Simulation summary

adlayer of NH on the Si-terminated (111) surface of CoSi2, in-plane cell area 1.12 nm² by rev-vdW-DF2 (remark: the surface itself rearranges) → average net Bader charge on each adsorbate at 11.7 nm^-2 -1.35 e, work function for an areal density of 15.2 adsorbates per nm² 4.07 eV, average net Bader charge on each adsorbate at 15.2 nm^-2 -1.39 e